Q: What does DFT (PBEsol) give for polar orthorhombic (Pca21) Hf0.5Zr0.5O2 with Zn on 3.12% of the cation sites and W on 3.12% of the cation sites (stress-free, one quasi-random Hf15Zr15ZnWO64 cell, uniform polarization reversal with the polar and spacer layers swapping roles) (remark: not checked against measurements)?
A: The total energy change on polarization reversal with the dopant configuration frozen is -0.5 meV per formula unit and the c-axis spontaneous polarization, half the polarization change on switching is 53.3 μC cm⁻².

Task: estimate the harmonic transition-state theory on RPBE//rev-vdW-DF2 result for the reaction H2* + O* → OH* + H* on Si-terminated Mo3Si(110) precovered with 14.8 O per nm² (simulation cell of 1.35 nm² in the surface plane) (remark: the surface itself rearranges; the layer rearranges into a higher form than its reference, and a lower one may exist; the layer has a lower arrangement that the search missed; may be too fast, as any rise to the separated fragments isn't counted).
Answer: log10 of the reverse rate coefficient in s⁻¹ per surface site at 300 °C, for unit coverages of the reacting species -12.0

Task: estimate the r²SCAN ΔSCF on r²SCAN+rVV10 geometries result for an N atom (in C2H6N; bonded to 2 C, and to Al of the surface) of reacted Sn(NMe2)4 (split into C4H12N2Sn (on Al and N), C2H6N (on Al and N) and C2H6N (on Al)) on bare AlN(10-10) (coverage 0.59 per nm²) (remark: not checked against measurements; other products may be lower).
Answer: nitrogen 1s binding energy minus that of nitrogen bonded to 2 carbon atoms and one tin atom in gaseous Sn(NMe2)4 -0.73 eV, initial-state shift ΔE_init(N 1s) relative to N bonded to 2 C and Sn in a free Sn(NMe2)4 molecule 0.24 eV and relaxation contribution to the N 1s BE shift relative to N bonded to 2 C and Sn in the free Sn(NMe2)4 molecule -0.97 eV

Task: estimate the transition-state theory on HSE06//r²SCAN+rVV10 with r²SCAN+rVV10's prefactor result for a lone Na adatom on Cl/Si(111) with every first-layer Si atom bearing one Cl (remark: the same calculation in r2SCAN+rVV10 missed its lab check on barriers; the program warned about an electronic state; may depend on the cell and k-mesh).
Answer: hop frequency per pathway in the easiest direction at 25 °C 7.1e+09 s⁻¹, hop frequency per pathway in the easiest direction at 100 °C 2.5e+10 s⁻¹ and hop frequency per pathway in the easiest direction at 250 °C 1.1e+11 s⁻¹

Q: What does r²SCAN on HSE06 geometries give for the magnesium–yttrium complex (Mg_Hf–Y_Hf) in ordered Hf0.5Zr0.5O2 (space group Pc) (polar orthorhombic phase, Hf and Zr in alternate (001) planes, charge 0, spin 1/2, about C1 symmetry, nucleus: O with 2 Zr at 2.03 to 2.06 Å and 1 Y at 2.25 Å, 2.66 Å from the atom with the most spin) (remark: a lower, rearranged state exists; in a test radical the isotropic part was over 25% off the all-electron value)?
A: The a_iso(¹⁷O) is -7.26 MHz and the ¹⁷O anisotropic HFCC A_aniso (A∥ = A_iso + 2A_aniso) is -5.88 MHz.

Q: What does PBE0-D3(BJ) on r²SCAN+rVV10 geometries give for the reaction Si-O + HBr → Si-Br + H-O of one molecule with one Si-O bond in amorphous SiOCN network in which 11% of the atoms are hydrogen (simulation cell Si40O40N18C10H14) (for one representative 1.62 Å Si–O bond, attacked Si coordinated by 3 O and 1 N, leaving O by 2 Si, Si–O–Si angle 120°) (remark: the glass is a bond-switching model)?
A: The computed HOMO–LUMO gap at Γ of the initial molecule-free cell is 6.67 eV and the computed supercell band gap at Γ with the unreacted molecule nearby is 6.66 eV.

Task: estimate the HSE06 on r²SCAN geometries result for an O atom (bonded to 1 Ga and 3 Zn at 1.84 to 2.12 Å) in a-In–Ga–Zn–O with cation ratio In:Ga:Zn = 1:3:6 (undefected host, quenched structure no. 7) (remark: such values missed their lab check; a learned potential made the glass).
Answer: ¹⁷O NMR quadrupolar coupling parameter C_Q -2.35 MHz

Q: What does ωB97M-V//ωB97X-D3(BJ) give for the gas-phase ion-pair formation e⁻ + La(iPr-fmd)3 → La(iPr-fmd)2⁺ + iPr-fmd⁻ + e⁻ (iPr-fmd: N,N'-diisopropylformamidinato) (remark: not checked against measurements)?
A: The thermochemical onset at 0 K is 7.06 eV.

Task: estimate the r²SCAN ΔSCF result for the tin–vacancy complex (Sn_Ga–v_As) in GaAs (charge 0, atom: Sn with 3 As at 2.68 to 2.72 Å, part of the defect) (remark: such values missed their lab check, which had only other elements; one k-point can split like atoms by about 0.3 eV).
Answer: Sn 3d core-level binding energy shift relative to substitutional Sn on the Ga site in charge state +1 -1.11 eV, initial-state contribution to the Sn 3d core-level shift relative to substitutional Sn on the Ga site in charge state +1 -1.10 eV and final-state component of the Sn 3d CLS (vs. Sn_Ga with q = +1) -0.01 eV

Task: estimate the rev-vdW-DF2 result for an ordered monolayer of the carboxylic acid C8H8O2 (R-COOH → RCOO* + ½ H2, R = benzyl) on clean RuAl(110) surface (molecules packed at 3.19 per nm², 2 to a cell) (remark: this kind of calculation missed its lab check; r2SCAN+rVV10's magnetism here may be an artefact; such tilts were far too large; a ring has leant over, and binds through its carbons).
Answer: tail tilt ⟨θ⟩ from the surface normal 85.5 °

Task: estimate the HSE06 hybrid DFT result for Ga on Si's site next to vanadium (V, which isn't a vacancy) on Si's site in 4H-SiC (space group P63mc) (4H polytype, charge -1, spin 1/2, on the hexagonal site of Si and the quasi-cubic site of Si, about Cs symmetry, nucleus: C with 2 Si at 1.84 Å, 1 V at 1.92 Å and 1 Ga at 2.02 Å, 1.92 Å from the atom with the most spin).
Answer: A(¹³C) principal value (smallest in magnitude) -21.5 MHz, intermediate-magnitude principal value of the ¹³C hyperfine tensor -21.7 MHz, principal ¹³C hyperfine coupling constant of largest magnitude -27.6 MHz and core-polarization correction to the ¹³C Fermi-contact hyperfine coupling 4.82 MHz

Task: estimate the r2SCAN meta-GGA result for Fe dissolved in HfC (space group Fm-3m) (rich limits from the elemental reference phases or the onset of spontaneous vacancy formation, neglecting secondary compound phases) (remark: not checked against measurements).
Answer: equilibrium activation energy for diffusion by the interstitial mechanism, relative to its most stable site (Hf-rich limit) 3.14 eV and equilibrium activation energy for diffusion by the interstitial mechanism, relative to its most stable site (C-rich limit) 4.59 eV

Task: estimate the ωB97M-V/C-PCM//B3LYP-D4 result for the aqueous oxidation of the Ge-H bond of GeH(SiH3)2-H (a cluster model of SiGe) by H2O2 with HCl (3 further explicit waters, etchant at 1 mol/L, its parts already together, one-step oxidation) (remark: this method missed its lab check; the change with temperature is unreliable; B3LYP-D4 and ωB97M-V disagree, so the saddle may be misplaced; ωB97M-V's barriers for Ge and SiGe are far above those from measured etch rates).
Answer: decadic logarithm of the Eyring–Polanyi rate per bond in s⁻¹ at 80 °C with the pre-formed etchant complex at 1 mol dm⁻³ -7.9

Task: estimate the RPBE on r²SCAN geometries result for vacancy-mediated zirconium diffusion in Ni3Si (space group Pm-3m) (substitutional on the Ni site, paired with V_Ni) (remark: not checked against measurements; activation energies built on it missed their lab check).
Answer: 3D migration barrier 1.11 eV and maximum saddle-point energy of the dopant-moving jumps, with the lowest dopant–vacancy pair as zero 1.11 eV

Q: What does DFT (PBEsol) give for the band of the bend of OH bonded to Si (mixed with the Si-O stretch of OH bonded to Si; motion of the slab's own bonds; 2 modes per cell) at the reacting site before the step O-H* + SiMe3(OMe) → O-SiMe2(OMe)* + CH4 on α-cristobalite SiO2(101) with 4.9 single silanols per nm² (1.6 nm² cell) (remark: not checked against measurements)?
A: The out-of-plane IR intensity per cell is 17 km/mol.

Task: estimate the harmonic transition-state theory on rev-vdW-DF2 result for the reaction CHCCCHCCO* → CHCCCHC* + CO* on Ir(100) (remark: this method missed its lab check on barriers).
Answer: log₁₀ of the forward rate constant k_f (s⁻¹) at 200 °C 7.6, log₁₀ of the forward rate constant k_f (s⁻¹) at 300 °C 8.6, log₁₀ of the forward rate constant k_f (s⁻¹) at 400 °C 9.4 and log10 of the reverse rate coefficient in s⁻¹ per surface site at 300 °C, for unit coverages of the reacting species 4.5